DFT results

| Compound | Space group | System | Functional | Remark | Energy relative to the most stable step site [eV] |
|---|---|---|---|---|---|
| Ru | P63/mmc | adsorbed atomic P on the (0001) surface, unreconstructed, with the B step (close-packed, with a triangular microfacet), on the vicinal (01-19) surface with terraces 10.5 Å wide on average, between A and B steps in turn, one P per 8.1 Å of step, with P at the step, in an hcp hollow, bonded to 1 Ru of the step's edge and 2 Ru of the terrace | DFT-PBEsol | not checked against measurements; on a coarse k-mesh; may be a saddle | 0.70 |